{"compound": "Na2SrPbSnTeSe3", "space_group": "R3m", "method": "HSE06 with spin-orbit coupling", "E_g,dir − E_g (HSE06+SOC) [eV]": 0.02, "decrease in the HSE06 bandgap on including SOC [eV]": 0.37}
{"compound": "KNbO2", "space_group": "No. 166", "method": "DFT (r2SCAN)", "heat of formation [eV atom⁻¹]": -2.1}
{"compound": "Bi2CrSiO8", "space_group": "P21/m", "method": "hybrid DFT (HSE06)", "calculated band-gap energy [eV]": 3.0}
{"compound": "Cu6P2Se5S3", "space_group": "No. 6", "method": "DFT (r2SCAN)", "cell volume per atom [Å^3/atom]": 19}
{"compound": "Ti4TaN5", "space_group": "No. 71", "method": "DFT (r2SCAN)", "heat of formation [eV atom⁻¹]": -1.8}
{"compound": "Mg3Ti4Co4Cu3Sb7", "space_group": "R3", "system": "(10-11) surface, no spin", "method": "DFT (r2SCAN)", "surface energy per unit area [J/m2]": 1.3}
{"compound": "LiScCo2Sn2", "space_group": "P-3m1", "system": "(0001) surface", "method": "DFT (r2SCAN)", "surface energy per unit area [J/m2]": 0.5}
{"compound": "CsGa(NH2)F3", "space_group": "No. 19", "system": "(001) face", "method": "DFT (r2SCAN)", "E_vac − E_VBM [eV]": 6.2}
{"compound": "SrAs", "space_group": "P-62m", "system": "(10-11) surface", "method": "DFT (r2SCAN)", "surface energy per unit area [J/m2]": 0.8}
{"compound": "Ta7WSi16", "space_group": "No. 16", "system": "(101) face", "method": "DFT (r2SCAN)", "surface energy per unit area [J/m2]": 1.8}
{"compound": "La3Si2", "space_group": "No. 148", "method": "DFT (r2SCAN)", "remark": "the magnetic order is undecided", "maximum magnetic moment on an individual atom [μB]": 0.28, "saturation magnetic polarisation J_s [T]": 0.18, "absolute DOS spin polarization at E_F [%]": 58, "magnetic energy difference ΔE = E_other − E_FM (lowest-energy other order) [meV per magnetic atom]": 1}
{"compound": "Cd(OH)F", "space_group": "R3m", "method": "r2SCAN+D4", "density ρ [g/cm3]": 4.85, "energy relative to competing phases [meV atom⁻¹]": 38}